Q: What does r2SCAN ΔSCF on r2SCAN+rVV10 geometries give for a Cl atom (in Cl4Mo; bonded to Mo, and to Hf of the surface; Cl-Mo 2.50 Å, Cl-surface Hf 2.68 Å; one of 2 alike) of the adsorbed product of the step O-H* + MoCl5 → O-MoCl4* + HCl on OH-terminated m-HfO2(-111) (terminal OH: 2.3 nm⁻², bridging OH: 2.3 nm⁻²) (adsorbed at an areal density of 0.76/nm²) (remark: not checked against measurements; the product may have lower forms)?
A: The Cl 2p3/2 BE shift (reference: Cl attached to H in HCl vapor) is -3.68 eV, the Cl 2p3/2 XPS shift due to initial-state effects, relative to H-bound Cl in HCl vapor is -0.75 eV and the final-state contribution to the Cl 2p3/2 core-level shift relative to Cl bonded to H in gas-phase HCl is -2.93 eV.

Task: estimate the r2SCAN ΔSCF on r2SCAN+rVV10 geometries result for a Cl atom (in BCl2; bonded to B, and to Ir of the surface) of the adsorbed product of the step BCl3 → BCl2* + Cl* on clean Ir(111) (adsorbed at an areal density of 0.98/nm²) (remark: not checked against measurements; the product may have lower forms).
Answer: Cl 2p3/2 core-electron binding energy shift (ΔCEBE) relative to Cl bound to B in an isolated BCl3 molecule once the adsorbate-free substrate's work function is added -2.71 eV, initial-state component of the Cl 2p3/2 binding energy shift with respect to Cl bound to B in gaseous BCl3, vacuum-referenced by adding the adsorbate-free surface's work function 0.64 eV and final-state effect on the Cl 2p3/2 core-electron binding energy shift from Cl bonded to B in gaseous BCl3, with energy scales aligned by adding the adsorbate-free surface's work function -3.35 eV